Simulation summary

We ran r2SCAN+rVV10 on rev-vdW-DF2 geometries on an ordered monolayer of the thiol C11H25NS (R-SH → RS* + ½ H2, R = 11-aminoundecyl) on bare Ni(111) substrate (coverage 4.81 molecules nm⁻², 1 per surface cell) (remark: not checked against measurements) and found that its reaction energy per molecule (from the uncoated surface and the gas, negative if favourable) is -2.77 eV and its work function of the uncoated surface is 5.02 eV.

We ran RPBE-D3//r2SCAN+rVV10 on Si2H6 adsorbed on bare monoclinic HfO2(001) (coverage 0.95 per nm², intact) (remark: not checked against measurements; the surface is metastable, as it has a lower form; at best metastable, as a reacted form is lower in r2SCAN+rVV10; a bond of the surface opens) and found that its adsorption energy (negative if bound) is -1.10 eV.

When a reaction intermediate of ReF6 + AlH(CH3)2 → ReHF5 + Al(CH3)2F (ligand exchange, gas phase) (doublet, old and new bonds both present) is calculated with ωB97X-D3(BJ), the Al-F distance (bond that the reaction forms) is 1.77 Å and the Al-F Mayer bond order (bond that the reaction forms) is 0.67.

We ran r2SCAN molecular dynamics on one impact of a neutral 15 eV Ar atom on amorphous SiO2 with 4.1 Si-CH3 per nm² (along the surface normal, aiming point 0.1 Å from the uppermost Si atom, trajectory missing H 1.7 Å above the top by 1.28 Å and C 0.8 Å above the top by 1.40 Å, 0 K slab, depth d > 0 below the host's highest atom, d < 0 above it) (remark: the total energy wasn't well conserved; one trajectory, not a mean; a learned potential made the glass) and found that its kinetic energy of the projectile (at 46.3 fs) is 2.28 eV, its kinetic energy of the projectile (at 68.8 fs) is 2.17 eV, its kinetic energy of the projectile (at 86.8 fs) is 2.71 eV, its kinetic energy of the projectile (at 104.5 fs) is 2.72 eV, its kinetic energy of the projectile (at 139 fs) is 2.75 eV and its kinetic energy of the projectile (at 155.5 fs) is 2.76 eV.

We ran PBEsol on HSE06 geometries on a pair made of substitutional hafnium on the aluminum site and substitutional magnesium on the aluminum site in sapphire (Al2O3) (q = +1, S = 1/2, approximately C1 symmetry) and found that its net spin on all the Al atoms is -0.01 electrons, its net spin on all the Hf atoms is 0.00 electrons, its net spin on all the Mg atoms is 0.01 electrons and its net spin on all the O atoms is 1.00 electrons.

When CH3OH* → CH2OH* + H* on Ru(10-15) precovered with 5.9 C2H5/nm² (slab cell with a surface area of 1.35 nm²) is calculated with harmonic transition-state theory on rev-vdW-DF2 (remark: this method missed its lab check on clean surfaces' barriers; the layer has a lower arrangement that the search missed; the barrier may be too high, as the path starts above the reactants' lowest state; the layer rearranges into a higher form than its reference, and a lower one may exist; the search may have missed a lower arrangement of the layer), the log10 of the forward rate constant in s⁻¹ (200 °C) is 2.0, the log10 of the forward rate constant in s⁻¹ (300 °C) is 3.8, the log10 of the forward rate constant in s⁻¹ (400 °C) is 5.0 and the log10 of the reaction probability per collision from the gas (300 °C, if the layer doesn't block it) is -8.8.

When a metal–ferroelectric–metal stack (P4mm KNbO3 (001) film, VN (001) electrodes, short-circuited) (16 cation planes thick, ending in NbO2 below and KO above, rock-salt VN strained to fit the film, started as one domain, polarized toward the top interface, polarity named as it started, planes counted from the interface that the polarization points away from) is calculated with r2SCAN+rVV10 (remark: not checked against measurements; the film split into two opposed domains, so its polarization and field are only means), the out-of-plane polar cation-anion offset in cation plane 7 is 0.06 Å, the out-of-plane polar cation-anion offset in cation plane 8 is 0.01 Å, the out-of-plane polar cation-anion offset in cation plane 9 is -0.04 Å, the out-of-plane polar cation-anion offset in cation plane 10 is -0.05 Å, the out-of-plane polar cation-anion offset in cation plane 11 is -0.12 Å and the out-of-plane polar cation-anion offset in cation plane 12 is -0.10 Å.

We ran RPBE-D3//r2SCAN+rVV10 on EtOH adsorbed on bare NiO(100) (coverage 0.73 per nm², intact) (remark: not checked against measurements; no Hubbard U) and found that its adsorption energy (negative if bound) is -0.77 eV.

We ran r2SCAN+rVV10//rev-vdW-DF2 on the elementary step Al(CH3)I2* → Al(CH3)I* + I* on the Al/Cu-terminated η2-CuAl(001) surface, with cell axes ordered b < c < a (remark: the same calculation in rev-vdW-DF2 missed its lab check; the saddle has no imaginary mode on a rigid slab) and found that its activation barrier from the adsorbed reactant is 0.48 eV and its energy of the transition state relative to the gas-phase reactant is -1.90 eV.

When the equilibrium [Ce(HSO4)(H2O)8]³⁺ ⇌ [Ce(SO4)(H2O)7]²⁺ + H2O + H⁺ in aqueous solution (ligand, in any protonation state: sulfate) is calculated with PBE0-D3(BJ)/SMD//B3LYP-D4 with no outer waters and a literature proton hydration energy (remark: the same calculation in ωB97M-V/SMD missed its lab check; the method's mean absolute error on like measurements is 4.1 log units), the pKa at 25 °C is -12.4.

When a surface Mg atom (bonded to 5 O, and to N of the adsorbate; 0.1 Å above the adsorbate-free surface's top heavy atom; Mg-O 2.07 to 2.22 Å, Mg-adsorbate N 2.18 Å; one of 2 alike) beside intact adsorbed W(NtBu)2(NMe2)2 on clean MgO(100) slab (adsorbate coverage of 0.57 per nm²) is calculated with r2SCAN ΔSCF on r2SCAN+rVV10 geometries (remark: its lab check passed, but had no case like this; its calibration, in a metal, may not carry over), the core-level Mg 2p3/2 binding energy (from the vacuum level of the adsorbate-free surface, calibrated to one measured line) is 53.31 eV.

We ran DFT-r2SCAN on a pair of substitutional copper (replacing molybdenum) and interstitial boron atoms in Mo (Im-3m) (108 atoms in the defect-free supercell) (remark: not checked against measurements; the interaction reaches far, so further shells and periodic images may matter; only an order of magnitude, with no vibrational entropy) and found that its log10 of the equilibrium pairing constant (the pairs' concentration over the product of the lone atoms', all per host atom, in dilute solution at 100 °C) is 14.5 and its log10 of the equilibrium pairing constant (the pairs' concentration over the product of the lone atoms', all per host atom, in dilute solution at 400 °C) is 8.2.

When a C atom (bonded to 1 O at 1.56 Å and 3 Si at 1.85 to 1.96 Å; 3.0 Å from the defect's centre; 0.7 Å into the 4H-SiC from the interface) at a C vacancy (charge +2; 2.2 Å into the 4H-SiC from the interface) in a stack of SiO2 on 4H-SiC(11-20) is calculated with DFT-HSE06 (remark: one small model of the interface; atoms move off their sites), the intrinsic-atomic-orbital (IAO) charge of C (ground state) is -0.59 e.

When the reaction TaH3Cp2(g) + 2 SiH3N(CH3)2(g) → TaSi2(s) + 2 CpH(g) + 2 CH3NCH2(g) + 9/2 H2(g) is calculated with optB88-vdW//rev-vdW-DF2 (remark: this method missed its lab check, putting depositions too far uphill), the electronic reaction energy is 2.68 eV, the reaction free energy with each gas at 1 bar (200 °C) is -1.16 eV, the reaction free energy with each gas at 1 bar (300 °C) is -1.87 eV and the reaction free energy with each gas at 1 bar (400 °C) is -2.58 eV.

When TaCl5 adsorbed on hydroxylated wurtzite ZnO(0001), with 5.6 bridging OH per nm² (coverage 0.92 per nm², intact) is calculated with rev-vdW-DF2//r2SCAN+rVV10 (remark: not checked against measurements; the slab has an unscreened polarization field; at best metastable, as a reacted form is lower in r2SCAN+rVV10; a bond of the surface opens), the adsorption energy (negative if bound) is -3.67 eV.

When substitutional bromine on the tellurium site in Bi3SbTe6 (R-3m) (ordered alloy, Wyckoff position 3a, neighbors: 6 Bi, mean distance 3.26 Å, optimal growth conditions for incorporation on this site, element-referenced chemical potentials Br: -1.08 eV, Te: -0.22 eV) is calculated with r2SCAN+rVV10 with HSE06 band edges + a hydrogenic model with r2SCAN's band mass (remark: not checked against measurements), the formation energy with Fermi level at valence band top (charge 0) is 0.59 eV.

When the Pt monomer at an A step (square microfacet) on Cu(111) is calculated with transition-state theory on r2SCAN+rVV10 (remark: this method missed its lab check on barriers; the adatom is metastable, as it's lower once it enters or rearranges the surface; the prefactor is assumed, and may be tenfold off; only a scale, as the barrier is under 3 kT), the rate per path of descending the step by exchange (250 °C) is 1.3e+11 s⁻¹ and the rate per path of descending the step by exchange (400 °C) is 2.2e+11 s⁻¹.

We ran DFT-r2SCAN on an O atom (bonded to 1 In and 2 Zn; 2.99 Å from the defect) at an O vacancy with one H 3.0 Å away (charge -1; as H on metal; the missing O was bonded to 1 In and 3 Zn; the metals nearest to the vacant site are Zn at 1.4 Å, Zn at 1.5 Å, In at 2.1 Å, Zn at 2.5 Å and Zn at 3.2 Å) in amorphous indium zinc oxide with an atomic In:Zn ratio of 1:3 (remark: not checked against measurements; a learned potential made the glass; it may ionize in a larger cell; metals trap two of the electrons, and in HSE06 such forms are almost never as stable as charge +1; without the cell's charged background, about 0.2 eV higher per unit of positive charge; with the core hole its sign may differ) and found that its initial-state O 1s binding-energy shift (relative to its element's mean in the defect-free film) is -0.25 eV and its initial-state O 1s binding-energy shift (relative to the same atom without the defect) is -0.01 eV.

When Sc on Ga's site next to interstitial F in wurtzite GaN (P63mc) (charge 0, spin 1/2, about Cs symmetry, nucleus: N with 4 Ga at 1.93 to 1.96 Å, 2.77 Å from the atom with the most spin) is calculated with r2SCAN on HSE06 geometries (remark: this charge is never the stable one), the quadrupole coupling eQVzz/h of ¹⁴N is 0.21 MHz and the net spin on the atom (in its Voronoi cell) is 0.080 electrons.

When the etch step HF(g) → F (on 1 Zr) + H (on 1 O), with the surface's Zr-F and Zr-F formed, and O-Zr and Zr-F parted (HF splitting its H-F bond, starting over Zr and O) on fluorinated m-ZrO2(-111) at 18.0 F/nm² (A_cell = 1.33 nm²) is calculated with RPBE//r2SCAN+rVV10 (remark: not checked against measurements; a higher saddle may lie on the way; the saddle covers only a later part of the step; the saddle covers only part of the step; the surface is metastable, as it has a lower form), the reverse barrier is 0.13 eV.

We ran ωB97X-D3(BJ) on the TS of the protolysis Al(C2H5)2I(g) + HI(g) → Al(C2H5)I2(g) + C2H6(g) (singlet reaction channel) and found that its magnitude of the imaginary frequency is 577 cm-1, its Al-H distance (additional bond between the two reactants) is 1.93 Å, its Al-H Mayer bond order (additional bond between the two reactants) is 0.13 and its total Hirshfeld charge on the first reactant's atoms is -0.09 e.

When the gas-phase dissociation SnH3(NMe2)⁺ → SnH3 + NMe2⁺ (rearranged) is calculated with ωB97M-V//ωB97X-D3(BJ) (remark: not checked against measurements), the dissociation energy at 0 K is 0.81 eV.

We ran r2SCAN+rVV10 on the etch step (*Ge)GeH(OH)2 + HF(g) + H2O(g) → *GeH + GeHF(OH)2(g) + H2O(g) (HF breaking the last Ge-Ge back bond, with H2O as the proton's relay) on Ge(111) with a monolayer of H (one on each outermost Ge atom) (A_cell = 1.25 nm²) and found that its zero-point correction to the activation barrier (from the adsorbed state) is -0.04 eV, its zero-point correction to the transition-state energy (relative to the separated reactants) is 0.16 eV, its zero-point correction to the co-adsorption energy of both molecules before reaction is 0.21 eV and its zero-point correction to the reaction energy (from the separated reactants to the separated products) is -0.01 eV.

When the band of the bend of OH bonded to Hf and Si (the higher in wavenumber of 2 such; one mode per cell) at the reacting site after the step O-H* + Hf(NMe2)4 → O-Hf(NMe2)3* + HNMe2 on 4H-SiC(0001), with one OH on each top Si atom (1.0 nm² cell) is calculated with rev-vdW-DF2 (remark: not checked against measurements; an idealized termination; the product may have lower forms), the infrared intensity (per cell, field normal to the surface) is 34 km/mol.

We ran PBE0-D3(BJ)//ωB97X-D3(BJ) on the reactant complex of the gas-phase protolysis MoO2I2 + (CH3)3CNH2 → MoO2((CH3)3CNH)I + HI (singlet) (remark: not checked against measurements) and found that its enthalpy at 298 K relative to the separated reactants is -76.7 kJ/mol.

When Be on In's site next to N on P's site in zinc-blende InP (F-43m) (charge +2, Cs symmetry, local vibrational mode: the 7th highest of 9 found about its light atoms, in a phonon gap) is calculated with DFT-r2SCAN (remark: its lab check passed, but had no case like this), the harmonic wavenumber is 242 cm-1 and the harmonic wavenumber (¹⁵N in place of ¹⁴N at the defect's N) is 241 cm-1.

When an In atom (bonded to 6 O at 2.07 to 2.24 Å) in amorphous In2O3 (pristine structure from quench run 7) is calculated with DFT-r2SCAN (remark: such values missed their lab check, which had only other elements; a learned potential made the glass), the quadrupole coupling C_Q of ¹¹⁵In is 144 MHz and the field-gradient asymmetry η is 0.40.

When the reaction Ir(hfac)(CO)2* + H* → Ir(CO)2* + Hhfac* on Ir(211) precovered with 5.5 H per nm² (1.82 nm² cell, Hhfac: hexafluoroacetylacetone (enol), hfac: hexafluoroacetylacetonate) is calculated with rev-vdW-DF2 (remark: this method missed its lab check on clean surfaces' barriers), the activation barrier from the separately adsorbed reactants is 0.74 eV.

We ran optB86b-vdW on r2SCAN geometries on Fe solute in Ti (P63/mmc) (remark: the same calculation in r2SCAN missed its lab check on differences between solutes; this route is in doubt) and found that its equilibrium activation energy of diffusion by vacancies, from its most stable site is 2.71 eV.

We ran DFT-r2SCAN on amorphous indium gallium oxide (In:Ga = 1:5 in atomic ratio) with interstitial oxygen (at the position where it settles into a peroxide moiety at charge 0, one O bridging Ga atoms at 2.00 and 2.09 Å, the other bridging Ga atoms at 1.87 and 1.99 Å) (remark: a learned potential made the glass; not checked against measurements, and a related check on crystals missed; the RPA puts such levels lower in energy; one site in one model; includes a lasting rearrangement of the glass) and found that its transition level below conduction band (0/-2) is 1.15 eV.

When an O atom (bonded to 2 Ga and 1 Zn at 1.81 to 1.95 Å) in amorphous Ga-Zn oxide (Ga:Zn = 5:1) (defect-free, quenched sample 7) is calculated with HSE06 on r2SCAN geometries (remark: such values missed their lab check; a learned potential made the glass), the quadrupole coupling C_Q of ¹⁷O is 6.45 MHz.

We ran DFT-r2SCAN on N on Ge's site near the interface of GeO2 on Ge(001) (4.0 Å into the Ge from interface 1) (remark: one site in one model; shallow levels aren't counted) and found that its stable charge across the gap of Ge is -1 e.